| crystal | space group | system | functional | remark | result |
|---|---|---|---|---|---|
| IrAlO<sub>4</sub> | #109 | - | DFT-r2SCAN | - | computed E<sub>gap</sub> 0.0 eV |
| MgZr<sub>2</sub>N<sub>3</sub> | #62 | (001) slab, 14.3 Å film | DFT-r2SCAN | - | density of electronic states g(E) within roughly 0.2 eV on either side of the Fermi level 0.215 states/eV per atom |
| Y<sub>4</sub>ScS<sub>4</sub> | #87 | (101) slab, 9.1 Å film | DFT-PBEsol | - | computed E<sub>gap</sub> 0.0 eV |
| AlNbO<sub>4</sub> | #15 | (010) slab, 15.1 Å film | DFT-r2SCAN | - | electron affinity (EA) 4.2 eV |
| La<sub>2</sub>PdZn<sub>4</sub>Ga<sub>3</sub> | #115 | - | DFT-PBEsol | - | density of electronic states g(E) within roughly 0.4 eV on either side of the Fermi level 0.475 states/eV per atom |
| HgWO<sub>4</sub> | #15 | N<sub>O</sub> center (4-fold site), 1 in 16 | r²SCAN+rVV10 | - | total spin moment per cell 1 μ_B; highest spin magnetic moment among all atomic sites 0.698 μ_B |
| CsRbK<sub>2</sub>Pt<sub>2</sub>Te<sub>4</sub> | #5 | - | DFT-r2SCAN | - | Debye temperature Θ<sub>D</sub> from the average sound velocity 128.6 K |
| Ag<sub>2</sub>HgSnSe<sub>2</sub>Te<sub>2</sub> | #42 | Bi<sub>Hg</sub> center, 1 in 4 | r²SCAN+rVV10 | doubtful: it includes the strain energy of another functional's geometry | substitution energy E<sub>sub</sub> 0.5 eV |
| CoPt5Ni6 | Immm | (001) surface, 16.8 Å film | DFT-r2SCAN | - | magnetic moment per atom 0.8 μB/atom |
| Mn<sub>2</sub>Fe | #12 | (110) slab, 11.7 Å film | DFT-PBEsol | doubtful | mean distance to the closest neighbouring atom 2.363 angstrom; vertical distance between the film's topmost and bottommost nuclei 11.13 angstrom; shortest interatomic distance 2.314 angstrom |
| Ti3Co2Ru2Al | C2/m | - | r²SCAN+rVV10 | - | magnetic moment per atom 0.1 μB/atom |
| Sr<sub>2</sub>Ta<sub>2</sub>O<sub>7</sub> | #63 | K<sub>Sr</sub> center (12-fold site), 1 in 8 | r²SCAN+rVV10+SOC | - | substitution energy E<sub>sub</sub> 5.0 eV |
| Fr<sub>2</sub>PdBr<sub>6</sub> | #225 | (111) slab, 12.4 Å film | DFT-HSE06 | - | ionisation energy 6.8 eV |
| MgRuO<sub>4</sub> | #13 | - | HSE03 | - | computed E<sub>gap</sub> 0.0 eV |
| V<sub>2</sub>CS<sub>2</sub> | #164 | nanosheet, 3 layers | PBEsol+DMFT | - | largest long-lived d-shell local moment in the paramagnetic state 0.080 μ_B; highest instantaneous on-site magnetic moment of the d electrons 1.746 μ_B; quasiparticle mass enhancement 1.167 |
| K<sub>4</sub>InBr<sub>2</sub>Cl<sub>3</sub> | #12 | - | PET-OMAD-S (machine-learned potential) | - | ΔH<sub>f</sub> -1.7 eV atom⁻¹ |